TASK predicts that the (110) surface of TaCoCuAl (space group P4mm) (9.9 Å film) has a work function Φ of 4.2 eV.
HISS gives a (001)-oriented slab of Cu4 Mg1 P2 (roughly 9 angstroms thick, using the ordered phase's crystallographic axes, outermost magnesium atoms replaced by calcium) a work function Φ of 4.5 eV.
HSE06 predicts that the (110) surface of Ti2Fe (space group I4/mmm) (6.3 Å film) has a work function Φ of 4.2 eV.
r2SCAN+rVV10 gives the (001) surface of Nb1 Ni2 Rh1 (space group Pmmn, #59) (film thickness 9.2 Å) a work function Φ of 4.7 eV.
r2SCAN+rVV10 predicts that the (11-20) surface of La2PtAl (space group R3m) (11.3 Å film) has a work function Φ of 3.3 eV.
vdW-DF-cx gives the (10$\bar{1}$0) surface of Ba1 Se3 Ta1 (space group P6$_3$/mmc, #194) (film thickness 6.1 Å) (remark: doubtful) a work function Φ of 2.9 eV.
HSE06 gives the (010) surface of C2 La6 N1 (space group C2/m, #12) (film thickness 5.5 Å) a work function Φ of 2.6 eV.
r2SCAN predicts that a (100)-oriented slab of Sc2 Sn1 Zn2 (thickness: approx. 10 Å, indexing: ordered cell) has a work function Φ of 3.6 eV.
r2SCAN+D3(BJ)+SOC predicts that the (110) surface of Mg1 Pd1 Pt1 Zr1 (space group F$\bar{4}$3m, #216) (film thickness 6.9 Å) has a work function Φ of 4.1 eV.
PBEsol predicts that the (11$\bar{2}$0) surface of I1 P1 Sr1 Zr1 (space group R3m, #160) (film thickness 6.1 Å) has a work function Φ of 2.6 eV.
SG4 gives the (010) surface of In4 La3 Mg2 (space group C2/m, #12) (film thickness 5.0 Å) a work function Φ of 3.4 eV.
PBEsol gives the (110) surface of C1 Hf2 N1 (space group P4/nmm, #129) (film thickness 6.8 Å) a work function Φ of 3.0 eV.